With DFT-HSE06, we obtain for the (110) surface of Pd2Ni2Zn3 (R-3m) (10.5 Å film) an average DOS within approximately ±0.2 eV of the Fermi level of 0.285 states/eV per atom.
Calculations on a two-dimensional crystal of Mn₂SSe₂ (R3̄m) (2L) with r2SCAN+rVV10 yield a cleavage energy of 0.37 J/m2.
With DFT-r2SCAN, we obtain for NiCu₂O₃ (010) (Pmmn) (slab thickness = 4.7 Å) (remark: not the ground state) an average DOS within approximately ±0.2 eV of the Fermi level of 0.625 states/eV per atom and a spin polarisation of the electronic states near the Fermi level of 3.86 %.
With r2SCAN+rVV10, we obtain for a neutral missing cobalt atom in CoIr₂Mn (P4/mmm) (simulation box of 32 atoms) an average DOS within approximately ±0.4 eV of the Fermi level of 0.994 states/eV per atom, a spin polarisation of the electronic states near the Fermi level of 8.49 %, a total spin magnetic moment of the cell of 40.84 μB and a maximum atom-resolved spin moment of 3.391 μB.
With DFT-r2SCAN, we obtain for Ni₆TaHf (P6̄m2) a lattice parameter a of 5.157 angstrom and a lattice parameter c of 4.259 angstrom.
Calculations on Ag₃Sc₃Te₄Se₂ (C2/m) with DFT-PBEsol yield a B0 of 64 GPa.
With r2SCAN+SOC, we obtain for MAX-phase GaTa₂C an average DOS within approximately ±0.4 eV of the Fermi level of 0.337 states/eV per atom.
With DFT-r2SCAN, we obtain for a neutral missing manganese atom (6-fold site) in cubic Mn₇CaO₁₂ (simulation box of 40 atoms) (remark: not the ground state) an average DOS within approximately ±0.4 eV of the Fermi level of 0.130 states/eV per atom, a spin polarisation of the electronic states near the Fermi level of 99.98 %, a total spin magnetic moment of the cell of 47 μB and a maximum atom-resolved spin moment of 3.439 μB.
With DFT-HSE06, we obtain for a neutral Cl vacancy in Cs2RuCl2Br4 (I4/mmm) (36-atom cell) a total spin magnetic moment of the cell of 7 μB and a maximum atom-resolved spin moment of 1.389 μB.
Calculations on CdPb₂S₂Se (010) (P1) (slab thickness = 8.4 Å) with DFT-PBEsol yield a surface formation energy of 0.29 J/m2.
Calculations on SnZr₄C₂Sb (112̄0) (P6̄m2) (slab thickness = 5.1 Å) with DFT-HSE06 yield a work function of 3.49 eV.
Calculations on Ag7Cu2 (C2/m) with DFT (LDA) yield a computed band-gap energy of 0.00 eV.
Calculations on TlLi₂AsSe₃S (Cm) with DFT-HSE06 yield a conduction-band effective mass of 0.84 m_0.
Calculations on a neutral missing gallium atom (site 6 of 7) in Ga₇P₄As₃ (Cm) (42-atom supercell, elemental reference states) with DFT-r2SCAN (remark: doubtful) yield a defect formation enthalpy ΔHf of 4.47 eV.
With r2SCAN+SOC, we obtain for neutral antisite palladium on the gallium sublattice in GaZnPdSr (R3m) (32-atom supercell, elemental reference states) (remark: doubtful: it includes the strain energy of another functional's geometry) a defect formation enthalpy ΔHf of -0.10 eV.
Calculations on a molybdenum substitutional on nickel in NiSi₂ (nickel disilicide) (Fm3̄m) (1 in every 16 substituted) with DFT-r2SCAN yield a ΔE_sub of 1.43 eV.